Crystal & Case & Functional & AlBr center-of-mass kinetic energy along the surface normal at 23.21 fs [eV] & AlBr center-of-mass kinetic energy along the surface normal at 46.58 fs [eV] & AlBr center-of-mass kinetic energy along the surface normal at 73.85 fs [eV] & AlBr center-of-mass kinetic energy along the surface normal at 105.02 fs [eV] & AlBr center-of-mass kinetic energy along the surface normal at 147.87 fs [eV] & AlBr center-of-mass kinetic energy along the surface normal at 202.41 fs [eV] \\
\hline
(110) surface of aluminum, initially bare, with 4.4 bromine atoms added per square nanometer & recoil ejection of AlBr from the surface, 3.15 eV center-of-mass recoil of AlBr along the outward normal, with its Al atom 2.31 Å below the highest atom and 7 Al-Al bonds to the substrate, cell area 0.90 nm², T = 0 K, one trajectory & r2SCAN molecular dynamics & 2.79 & 2.18 & 1.56 & 1.07 & 0.63 & 0.32 \\